Calculated properties

r2SCAN meta-GGA gives Ti4CrIn3 [P4/mmm] a bulk elastic modulus of 111 GPa.

r²SCAN+rVV10 gives trigonal YAgTe<sub>2</sub> [P3m1] a bulk elastic modulus of 49 GPa.

r2SCAN meta-GGA predicts that rhombohedral Ag<sub>4</sub>ZnAl<sub>2</sub> [R-3m] has a bulk elastic modulus of 93 GPa.

r2SCAN meta-GGA predicts that YCo2Ga5 [Immm] has a bulk elastic modulus of 106 GPa.

r2SCAN meta-GGA predicts that Ni6BAs2 [P-62m] has a bulk elastic modulus of 201 GPa.

r2SCAN meta-GGA gives monoclinic La<sub>7</sub>Ir<sub>4</sub>Pd [Cm] a bulk elastic modulus of 59 GPa.

r2SCAN meta-GGA predicts that Y2Fe6Co6P7 [P-6] has a bulk elastic modulus of 167 GPa.

r2SCAN meta-GGA predicts that monoclinic Sc<sub>3</sub>Mg<sub>2</sub>Ga<sub>4</sub> [C2/m] has a bulk elastic modulus of 72 GPa.

r2SCAN meta-GGA gives hexagonal Yb<sub>4</sub>OCl<sub>6</sub> [P6<sub>3</sub>mc] a bulk elastic modulus of 47 GPa.

r2SCAN meta-GGA gives La8Ag2Zn [C2/m] a bulk elastic modulus of 32 GPa.

r2SCAN meta-GGA predicts that TaAu4Zn5 [P4/mmm] has a bulk elastic modulus of 144 GPa.

r2SCAN meta-GGA gives α-BiNbO<sub>4</sub> a bulk elastic modulus of 88 GPa.